1. LaAsO4 in I41/a: HSE06 theoretical VBM–CBM gap 6.35 eV
2. ZnSnSe3 in R-3: r2SCAN (remark: doubtful) total (electronic + ionic) dielectric constant 13.3
3. Cd4MgS4Se in R3m, biaxially strained by +1.6% in the (11-20) plane: r2SCAN cell volume per atom 25.9 Å³/atom
4. CaMg2NBi in P4/mmm, constrained to the CaMg2NSb lattice: MN15 photon energy at which the absorption coefficient reaches 10 μm⁻¹ 2.259 eV, 589 nm reflectivity 32.30 %, optical constant n at 589 nm 3.629, 589 nm extinction coefficient 0.113, optical constant n at 193 nm 2.047, 193 nm extinction coefficient 2.500